{"compound": "monoclinic InGaZnO₄ (IGZO)", "space_group": "P2/m", "system": "substitutional Y on the Ga site (Y_Ga), Ga and Zn ordered in rows, charge 0, atom: Ga with 5 O at 1.86 to 2.20 Å, 4.6 Å from the defect", "method": "r2SCAN ΔSCF", "remark": "such values missed their lab check, which had only other elements", "Ga 2p core-level binding energy shift from the defect-free crystal [eV]": -0.09, "Ga 2p initial-state CLS vs. defect-free bulk [eV]": -0.09, "final-state relaxation contribution to the Ga 2p BE shift from the perfect-lattice value [eV]": 0.00}